Simulation summary

- Y3Ni2MnAl3 [P-62m], -0.75% biaxial strain in the (0001) plane: r²SCAN near-Fermi-level density of states (DOS, window half-width ≈ 0.2 eV) 0.626 states/eV per atom, spin polarisation of the electronic states near the Fermi level 18.28 %, max. atomic spin moment m<sub>s</sub> 3.171 μ_B
- TiMoMn<sub>4</sub> [F-43m, no. 216]: vdW-DF-cx (remark: doubtful: it includes the strain energy of another functional's geometry) E<sub>form</sub> -0.19 eV/atom
- FeCr<sub>2</sub>SnO<sub>6</sub> [R3, no. 146]: SevenNet-0 (machine-learned potential) bulk modulus B 173 GPa
- Zr<sub>4</sub>NiPd<sub>3</sub>Bi<sub>4</sub> [Fmm2, no. 42]: r²SCAN+rVV10 near-Fermi-level density of states (DOS, window half-width ≈ 0.4 eV) 0.675 states/eV per atom
- TaNbZr<sub>2</sub>Ti<sub>4</sub>As<sub>4</sub> [Amm2, no. 38]: r²SCAN volume per atom 16.9 Å3/atom
- In<sub>2</sub>Al<sub>3</sub>As<sub>4</sub>Sb [Imm2, no. 44]: PET-OMat-S (machine-learned potential) volume per atom 27.1 Å3/atom
- ZnAl<sub>2</sub>Se<sub>2</sub>S<sub>2</sub> [P-4, no. 81]: GGA-PBEsol volume per atom 21.9 Å3/atom
- ZrIr<sub>7</sub> [Fm-3m, no. 225]: HSEsol volume per atom 14.4 Å3/atom